DFT results

According to HSE, a phosphorus-for-selenium substitution (P_Se) (next to 1 Sb and 2 Y) in monoclinic K2YSbSe4 (P2/m, #10) (site fraction 1/16) has a calculated gap between filled and empty levels of 0.000 eV. According to vdW-DF2, a slab cut parallel to the (110) plane of AuAg8 (~12 Å thick ({100} of the parent cubic lattice), outermost Ag replaced by In) has a density of states within about 0.2 eV of the Fermi level of 0.364 states/eV per atom. According to r²SCAN, a neutral copper-site vacancy (V_Cu) in monoclinic Y3Cu2Ga7 (C2/m, #12) (supercell size: 36 atoms) has a density of states within about 0.4 eV of the Fermi level of 0.336 states/eV per atom. According to r²SCAN, the (010) monoclinic Sr2SbSnP surface (P2_1/m, #11) (13.2-Å-thick slab) has a surface energy of 0.62 J/m².